| formula | symmetry | method | result |
|---|---|---|---|
| Ga2Ba8Ge | No. 12 | DFT (r2SCAN) | theoretical band gap 0.00 eV |
| Sr2Cu2NpS5 | C2/m | DFT (r2SCAN) | n(Cu 3d) per atom summed over filled states 9.7; centre of gravity of the occupied Cu 3d states with respect to the top of the valence band -2.05 eV; n(Np 6d) per atom summed over filled states 2.4; n(Np 5f) per atom summed over filled states 4.0; centre of gravity of the occupied Np 5f states with respect to the top of the valence band -1.04 eV; n(S 3p) per atom summed over filled states 4.9 |